DFT results

Task: estimate the SevenNet-l3i5 (machine-learned potential) result for LuAlNb₂O₈ in Cm.
Answer: VRH shear modulus G 45.47 GPa, Young's modulus (Voigt–Reuss–Hill average) 123.9 GPa, Hill-averaged Poisson ratio 0.362, isotropic aggregate V_P 6.374 km/s, v_t (polycrystal) 2.960 km/s and θ_D from the mean sound velocity 414.2 K

Q: What does DFT-PBEsol give for HgIn₄As₄Se in R3m?
A: The VRH shear modulus G is 23.57 GPa, the Young's modulus (Voigt–Reuss–Hill average) is 61.80 GPa, the elastic stiffness coefficient c11 is 90.50 GPa, the elastic stiffness coefficient c12 is 38.11 GPa, the elastic stiffness coefficient c13 is 33.53 GPa and the elastic stiffness coefficient c33 is 99.18 GPa.